Cs2Pb2Br3I3 [Cmmm] / DFT (PBEsol) (remark: doubtful) / average high-frequency dielectric constant 5.426 / directionally averaged long-wavelength refractive index 2.329